DFT results

rock-salt manganese monoxide
functional: HSE06
largest atom-resolved magnetic moment: 4.25 Bohr magnetons
magnetization: 0.00 T
energy of the lowest non-ferromagnetic order relative to the ferromagnetic state: -89 meV per magnetic atom
experiment: ordered moment = 4.8 μB (for Mn)

monoclinic Sc5Ti4N7 (C2/m)
functional: r²SCAN
atomic volume: 12 Å^3/atom

hexagonal K2Sc6Te9 (P-62m)
functional: r2SCAN+rVV10
atomic volume: 31 Å^3/atom

monoclinic ordered Ga0.5Al1.5O3 (P21/c)
functional: HSE06
net magnetic moment μ: 0.0 μ_B/atom